Simulation summary

[r2SCAN+rVV10] AgNpH2Cl8 [P-1]: Ag 4d orbital occupancy per atom = 9.8, VBM-referenced center of mass of the occupied Ag 4d partial DOS = -2.08 eV, Np 6d orbital occupancy per atom = 2.4, Np 5f orbital occupancy per atom = 3.8, VBM-referenced center of mass of the occupied Np 5f partial DOS = -1.54 eV, H 1s orbital occupancy per atom = 0.4
[r2SCAN meta-GGA] manganese germanide (Mn3Ge2) [R-3m]: nearest-neighbour Mn–Ge distance = 2.53 Å